First-principles data

Task: estimate the SOGGA11 result for aluminum replacing boron (Al(B)) in CrB-type niobium monoboride (1 out of 14) (remark: doubtful: it includes the strain energy of another functional's geometry).
Answer: substitution energy 2.40 eV

Q: What does MS-PBEl give for the (311) surface plane of Sc₃Ga (Pm3̄m) (7.8 Å thick layer)?
A: The density of states within about 0.2 eV of the Fermi level is 1.409 states/eV per atom.

Q: What does HSE06 give for a (112̄0)-oriented film of La₂Al₂Se (slab thickness of about 9 Å, indexed in the ordered cell, La atoms nearest the surface replaced with Lu)?
A: The calculated band gap is 0.00 eV.

Task: estimate the PBEsol result for SrMgPdAg (R3m).
Answer: density of states within about 0.4 eV of the Fermi level 0.387 states/eV per atom